Y$_{2}$Pd$_{3}$PtAl$_{2}$ (P3m1) by r²SCAN => real part ε$_{1}$ of the complex permittivity for 633 nm light -7.1, imaginary permittivity ε″ at 633 nm 8.6
Sr2Pt4AgSn3 (P-4m2) by r²SCAN => real part ε$_{1}$ of the complex permittivity for 633 nm light -5.2, imaginary permittivity ε″ at 633 nm 9.7
MgCu$_{2}$Zn$_{4}$ (I4/mmm) by r²SCAN => real part ε$_{1}$ of the complex permittivity for 633 nm light -22, imaginary permittivity ε″ at 633 nm 21
BaSn$_{2}$Sb$_{2}$ (R$\bar{3}$m) by r²SCAN+rVV10 => real part ε$_{1}$ of the complex permittivity for 633 nm light 23, imaginary permittivity ε″ at 633 nm 22
Pd2SnSi (P21/m) by r²SCAN => real part ε$_{1}$ of the complex permittivity for 633 nm light -3.1, imaginary permittivity ε″ at 633 nm 20
K2NiF4-type Sr$_{2}$FeO$_{4}$ by r²SCAN+U => real part ε$_{1}$ of the complex permittivity for 633 nm light 5.1, imaginary permittivity ε″ at 633 nm 1.3
NbWMo$_{2}$ (Immm) by r²SCAN => real part ε$_{1}$ of the complex permittivity for 633 nm light -2.0, imaginary permittivity ε″ at 633 nm 28
YSc$_{2}$MgAu$_{4}$ (R$\bar{3}$m) by r²SCAN => real part ε$_{1}$ of the complex permittivity for 633 nm light -6.5, imaginary permittivity ε″ at 633 nm 11